Computed values

Compound	Symmetry	Case	Theory	Result
SrMnNiAs2	I-4m2	-	PBEsol	formation energy -0.63 eV atom⁻¹
N3YZr2	I4/mmm	P_N defect (next to 1 Y and 5 Zr), 1 in 15	LDA	mean density of states in a window of roughly ±0.4 eV centred on EF 0.266 states/eV per atom
ε-FeHO2	Pmn21	(100) slab, 8.3 Å film	HSE06	largest single-site spin moment (m_max) 4.258 μB
Sr2Ag4SbAs3	P-4m2	neutral As vacancy (8-fold site), 30-atom cell, from the pure elements	PBEsol	defect formation enthalpy ΔHf 0.38 eV